Computed values

compound & system & theory & remark & Te 3d core-level shift relative to the perfect crystal [eV] \\
\hline
sphalerite-type CdTe & interstitial hydrogen atom neighboring indium incorporated on the cadmium sublattice (H$_{i}$–In$_{Cd}$), charge 0, atom: Te with 3 Cd at 2.81 Å and 1 In at 3.57 Å, 2.5 Å from the defect & PBEsol ΔSCF on r2SCAN geometries & such values missed their lab check, which had only other elements & -0.26 \\